- Al₅BNP₃As₂ in Pm, no. 6, -1% biaxial strain in the (100) plane: DFT (r2SCAN) calculated band gap 0.21 eV